Within hybrid DFT (HSE06), the H<sub>i</sub>-Al<sub>Hf</sub> associate in monoclinic hafnium(IV) oxide (net spin 1 μB at charge -1 and 0 μB at charge -2, in a metastable form at charge -2) (remark: one charge is never the lowest (negative U); a lower electronic state was found; one charge would lose its carrier to a band; depends on the cell's size; the host also self-traps holes; such values missed their lab check) is found to have an emission width at 0 K (hole capture at charge -2) of 0.49 eV.